First-principles data

r2SCAN+rVV10 predicts that C<sub>21</sub>H<sub>14</sub>N<sub>2</sub>O (space group P2<sub>1</sub>) has an average Bader charge of C of 0.11 e, an average Bader charge of H of 0.12 e, an average Bader charge of O of -1.27 e and an average Bader charge of N of -1.31 e.

DFT (r2SCAN) predicts that Nb3Sb2Te5 (space group I-43m) has a tellurium 5s occupation number per atom of 1.7, a VBM-referenced center of mass of the occupied Te 5s partial DOS of -11.45 eV, a tellurium 5p occupation number per atom of 4.2 and a VBM-referenced center of mass of the occupied Te 5p partial DOS of -3.11 eV.

r2SCAN+U+rVV10 gives VNa<sub>6</sub>I<sub>8</sub> (space group Fm-3m) a V<sub>zz</sub>(Na) of 0.142 ×10²¹ V/m², an asymmetry parameter of the electric field gradient at Na of 0.58, a modulus of the sodium nuclear quadrupole coupling e²Qq/h of 0.357 MHz, a highest Na NQR frequency of 0.188 MHz and a V<sub>zz</sub>(V) of 0.00 ×10²¹ V/m².

DFT (r2SCAN) predicts that Zn<sub>5</sub>Ti<sub>3</sub> (space group Cmmm) (remark: metallic, and in good metals electrons carry most of the heat) has a K/G of 2.16, a longitudinal sound velocity v<sub>L</sub> of 5.21 km/s, a shear sound velocity of 2.79 km/s, a v<sub>m</sub> of 3.12 km/s, a θ<sub>D</sub> of 375 K and a theoretical minimum κ<sub>L</sub> of 0.98 W/(m K).